When the point defect Zr_Al in wurtzite AlN (P6₃mc) (charge 0, spin 1/2, about Cs symmetry, nucleus: Al with 4 N at 1.87 to 1.92 Å, 3.01 Å from the atom with the most spin) is calculated with HSE06, the quadrupole coupling eQVzz/h of ²⁷Al is -2.64 MHz, the field-gradient asymmetry η is 0.45, the net spin on the atom (in its Voronoi cell) is 0.013 electrons, the net s spin on the atom (in its PAW sphere) is 0.003 electrons and the net d spin on the atom (in its PAW sphere) is 0.004 electrons.